DFT results

| Crystal | Symmetry | Theory | Mean linear thermal expansion at 300 K in the full quasi-harmonic approximation by r2SCAN [10⁻⁶/K] |
|---|---|---|---|
| TaBO4 | I41/amd | r²SCAN, fully quasi-harmonic | 3.1 |